Calculated properties

MACE-MPA-0 (machine-learned potential) run on orthorhombic Co3NiSi8 [#65], under uniaxial strain of +2% in the [010] direction finished: energy relative to the unstrained cell = 1.700 meV/atom, uniaxial stress, positive in tension = 2.092 GPa